First-principles data

According to r2SCAN+U, Tl2CoTeO7 (space group No. 74) has a mass that the first step gives off as O2 of 3.8 %.

According to r²SCAN, intermetallic Ti3AgAu2Al3 (space group No. 63) has an energy of formation of -0.22 eV per atom.